SevenNet-l3i5 (machine-learned potential) run on VO in P4/nmm, (001) surface, 4.5 Å film (remark: doubtful) finished: specific surface energy = 1.0 J/m2
DFT-HSE06 run on orthorhombic BaIrIn2 intermetallic in Cmcm, (001) slab, 12.1 Å film (remark: doubtful: it includes the strain energy of another functional's geometry) finished: specific surface energy = 0.8 J/m2
DFT (LDA) run on tetragonal barium palladium indium germanide BaPd2InGe in P4/nmm, (100) slab, 6.7 Å film (remark: doubtful: it includes the strain energy of another functional's geometry) finished: specific surface energy = 1.0 J/m2
DFT-r2SCAN run on rhombohedral Ge3C in R-3m, (11-20) slab, 3.6 Å film finished: specific surface energy = 0.6 J/m2
r²SCAN+SOC run on ThP2S6 in P42/m, (100) surface, 13.9 Å film finished: specific surface energy = 0.3 J/m2
r²SCAN+D3(BJ)-ATM run on tetragonal calcium aluminum nitride Ca4Al2N in I41/amd, (110) slab, 5.1 Å film finished: specific surface energy = 1.1 J/m2
DFT-r2SCAN run on tetragonal Ti3RuZn2 intermetallic in P4/mmm, (110) slab, 10.9 Å film finished: specific surface energy = 2.1 J/m2
MACE-MPA-0 (machine-learned potential) run on BaSO4 in Pnma, (100) surface, 8.8 Å film finished: specific surface energy = 0.5 J/m2
r²SCAN+rVV10 run on orthorhombic TiV3 intermetallic in Cmcm, (001) slab, 4.2 Å film finished: specific surface energy = 2.4 J/m2
DFT-HSE06 run on CrRh2Te4 in C2/m, (001) surface, 17.8 Å film (remark: doubtful: it includes the strain energy of another functional's geometry) finished: specific surface energy = 1.2 J/m2
DFT-r2SCAN run on tetragonal radium beryllium phosphide RaBe2P2 in I4/mmm, (100) slab, 7.5 Å film finished: specific surface energy = 0.7 J/m2
SevenNet-0 (machine-learned potential) run on hexagonal CaNi2 intermetallic in P63/mmc, (10-10) slab, 13.0 Å film finished: specific surface energy = 0.8 J/m2